DFT results

ordered Hg0.4Cd0.4Zn0.2Te (space group I-4m2), electron transport | HSE06 with spin–orbit coupling | thermoelectric power at 900 K and a carrier density of 1e+18 cm⁻³: -286 uV/K | thermoelectric power at 900 K and a carrier density of 1e+19 cm⁻³: -136 uV/K
Mg2SnSiAs4 (space group I-4), at 300 K | r2SCAN+rVV10 | κL along a: 13 W/(m K) | LTC along the b-axis: 13 W/(m K) | κL,c: 13 W/(m K)
MgSO4·H2O (space group C2/c) | r2SCAN | optical dielectric constant: 2.38 | phonon contribution to the static permittivity: 3.42 | refractive index (RI): 1.54 | refractive index anisotropy (Δn): 0.074 | below-bandgap Fresnel reflectance: 0.046 | electronic polarizability αe: 6.70 Å³ per formula unit; vs observed: refractive index = 1.53 (kieserite, at 589 nm, anisotropic crystal), size of the birefringence = 0.064 (kieserite, single crystal, n_gamma - n_alpha, no detectable change up to about 40 deg below decomposition)
ZrSe2S (space group P21/m), 600 K | r2SCAN+rVV10 | lattice thermal conductivity κL: 3.4 W/(m K) | isotopically pure lattice thermal conductivity: 3.4 W/(m K) | phonon thermal conductivity for a grain size of 100 nm: 2.3 W/(m K) | lattice heat diffusivity: 1.9 mm²/s | isochoric heat capacity per unit volume: 1.77 MJ/(m³ K) | heat-capacity-weighted anharmonic phonon linewidth as a percentage of frequency: 2.8
Si2ON2 (space group Cmc21), electrons | HSE06 with spin–orbit coupling | thermoelectric power at room temperature and a carrier density of 1e+18 cm⁻³: -394 uV/K | thermoelectric power at room temperature and a carrier density of 1e+19 cm⁻³: -204 uV/K | thermoelectric power at room temperature and a carrier density of 1e+20 cm⁻³: -64 uV/K
scheelite samarium orthovanadate, electron transport | r2SCAN with spin–orbit coupling | thermoelectric power at 900 K and a carrier density of 1e+18 cm⁻³: -857 uV/K | thermoelectric power at 900 K and a carrier density of 1e+19 cm⁻³: -659 uV/K | thermoelectric power at 900 K and a carrier density of 1e+20 cm⁻³: -460 uV/K | thermoelectric power at 900 K and a carrier density of 1e+21 cm⁻³: -262 uV/K
InIrSe3 (space group R-3), electron transport | HSE06 with spin–orbit coupling | thermoelectric power at room temperature and a carrier density of 1e+18 cm⁻³: -252 uV/K | thermoelectric power at room temperature and a carrier density of 1e+19 cm⁻³: -95 uV/K | thermoelectric power at room temperature and a carrier density of 1e+20 cm⁻³: -33 uV/K
Ca2Ge7O16 (space group P-4b2), 300 K | r2SCAN | phonon frequency below which 50% of the heat is carried: 77 cm⁻¹ | phonon frequency below which 90% of the heat is carried: 259 cm⁻¹
cesium tetrabromothallate (space group P212121) | r2SCAN+rVV10 and r2SCAN (remark: signs depend on the cell's orientation) | piezoelectric stress coefficient e14: 0.02 C/m2 | piezoelectric stress coefficient e25: 0.00 C/m2 | piezoelectric stress coefficient e36: -0.01 C/m2
Er2O2(CN2) (space group P-3m1), 600 K | r2SCAN | heat-carrier mean free path (median): 11 nm | median phonon group velocity (heat-carrying modes): 2.6 km s⁻¹ | thermal-conductivity-weighted median phonon lifetime: 4.1 ps
SrIn2P2 (space group P63/mmc) | r2SCAN+rVV10 | specific heat at constant volume at 298 K: 0.307 kJ/(kg K)
FeGaF6 (space group R-3) | r2SCAN+U | Fe phonon band center: 283 cm⁻¹ | Ga phonon band center: 258 cm⁻¹ | F phonon band center: 317 cm⁻¹
CsGa3 (space group I-4m2), holes | HSE06 with spin–orbit coupling | thermoelectric power at 600 K and a carrier density of 1e+18 cm⁻³: 270 uV/K | thermoelectric power at 600 K and a carrier density of 1e+19 cm⁻³: 417 uV/K | thermoelectric power at 600 K and a carrier density of 1e+20 cm⁻³: 240 uV/K | thermoelectric power at 600 K and a carrier density of 1e+21 cm⁻³: 75 uV/K
Co8Al (space group I4/mmm) | PBEsol | spin-resolved e-ph coupling parameter λ (minority spin): 0.63 | spin-resolved λtr for the minority channel: 0.70
Ba4TiP4 (space group P-43n) | r2SCAN+rVV10 | F_vib(50 K): 28 meV atom⁻¹ | F_vib(100 K): 22 meV atom⁻¹ | F_vib(200 K): -1 meV atom⁻¹ | F_vib(298 K): -36 meV atom⁻¹ | F_vib(600 K): -184 meV atom⁻¹ | F_vib(1000 K): -440 meV atom⁻¹
ZnGeF4 (space group P-1) | r2SCAN+rVV10 | avg. on-site spring constant k of Zn: 179 N/m | avg. on-site spring constant k of Ge: 206 N/m | avg. on-site spring constant k of F: 109 N/m